| compound | symmetry | case | theory | remark | result | measured |
|---|---|---|---|---|---|---|
| aluminium nitride | - | two-dimensional crystal | PBE | - | harmonic average of the effective mass of holes over crystal directions 1.490 m_e | - |
| Cs2SiF6 | Fm-3m | on the lattice of Tl2SiF6 | rev-vdW-DF2 | doubtful | harmonic average of the effective mass of holes over crystal directions 6.284 m_e | - |
| HgZnCd4Te6 | No. 6 | uniaxially strained by +2.25% along [010] | r²SCAN | - | harmonic average of the effective mass of holes over crystal directions 0.185 m_e; strain-induced change in total energy 2.107 meV/atom; longitudinal stress in uniaxial tension (+) or compression (−) 0.911 GPa | - |
| HfSnGeSi3N8 | Pm | at 6 GPa | PBE | doubtful | harmonic average of the effective mass of holes over crystal directions 1.474 m_e | - |
| Sr3HfSnO7 | I4mm | +1.5% biaxial strain in the (001) plane | revPBE | - | harmonic average of the effective mass of holes over crystal directions 1.401 m_e | - |
| Ga4AlAs5 | Cm | -1% uniaxial strain along [010] | PBE | - | harmonic average of the effective mass of holes over crystal directions 0.077 m_e; strain-induced change in total energy 0.755 meV/atom; longitudinal stress in uniaxial tension (+) or compression (−) -1.037 GPa | - |
| Al2InPAs2 | No. 119 | under 2 GPa pressure | r²SCAN | - | harmonic average of the effective mass of holes over crystal directions 0.254 m_e | - |
| GaAlN2 | No. 156 | uniaxially strained by -1% along [1-100] | TASK | - | harmonic average of the effective mass of holes over crystal directions 0.638 m_e | - |
| Ti2ZrBa3O9 | No. 38 | biaxial ε_∥ = -1%, (001) plane | r²SCAN+D3(BJ)-ATM | doubtful: the result may have an error that comes from the set-up or the analysis | harmonic average of the effective mass of holes over crystal directions 1.362 m_e | - |
| hexagonal diamond (carbon) | - | - | LDA | - | harmonic average of the effective mass of holes over crystal directions 0.464 m_e | C (diamond, Fd-3m): hole mass 0.75 m_e (Hall effective mass) |
| Hf2CaSrO6 | No. 121 | biaxially strained by -3.6% in the (001) plane, cell otherwise fixed | LDA | doubtful | harmonic average of the effective mass of holes over crystal directions 0.751 m_e | - |
| zinc-blende GaAs | F-43m | - | PBE | - | harmonic average of the effective mass of holes over crystal directions 0.075 m_e | hole mass 0.45 m_e (zincblende) |